PBEsol gives cubic Bi<sub>7</sub>Si (space group Pm-3m) (remark: doubtful: the cell and its end members may not have kept one structure) a ΔH<sub>mix</sub> from the Pm-3m end members Si and Bi of 132.7 meV/atom.
PBEsol predicts that cubic Bi<sub>5</sub>Si<sub>3</sub> (space group Pm-3m) (remark: doubtful: the cell and its end members may not have kept one structure) has a ΔH<sub>mix</sub> from the Pm-3m end members Si and Bi of 264.6 meV/atom.